CdMoTeO6 [P-421m] by HSE06+D3 (remark: D3 may have made this false) -> calculated min. direct gap 4.52 eV; vs expt.: band gap = 3.59 eV (tetragonal)
ClI [P2_1/c, monoclinic] by r²SCANh -> calculated min. direct gap 2.83 eV